Computed values

orthorhombic CsFeBP3O11 (Pnma) by r2SCAN+U -> energy of formation -2.45 eV per atom
Cu2GeSb2S6 (C2) by DFT-HSE06 -> calculated least direct gap 1.04 eV
tetragonal Li2LaFe4As4 (I4/mmm) by DFT-r2SCAN -> largest atomic moment 2.79 μB, magnetisation 0.00 T, size of the spin polarisation at Fermi level 0.00 %, lead of parallel spins over the best other order -103 meV per magnetic atom
orthorhombic Ba4TaV3O12(211) slab (Immm) by DFT-r2SCAN -> surface energy 0.99 J/m²
VRhGa2 (P21) by DFT-r2SCAN -> largest atomic moment 1.94 μB, magnetisation 0.00 T, size of the spin polarisation at Fermi level 0.00 %, lead of parallel spins over the best other order -190 meV per magnetic atom
MgAl2S4 (Pmmn), no spin by r2SCAN+rVV10 -> density 2.65 g/cm³, cohesive energy 4.46 eV/atom
K3BaY3Te7 (P3m1) by DFT-r2SCAN -> net moment 0.00 μB per atom
hexagonal Ru3B4 (P63/mmc) by revTPSS -> net moment 0.00 μB per atom
tetragonal Sr2MgMn2As2O2 (I4/mmm) by DFT-r2SCAN -> net moment 0.00 μB per atom
Ag3CdFe3F14 (R-3m) by DFT-r2SCAN (remark: the magnetic order is undecided) -> net moment 0.24 μB per atom
trigonal GaSi2 (P-3m1) by DFT-r2SCAN -> energy of formation 0.19 eV per atom
BaNb2Co2As4 (Pmna), no spin by DFT-r2SCAN -> density 6.16 g/cm³, cohesive energy 4.60 eV/atom, states at Fermi level 0.878 per eV per atom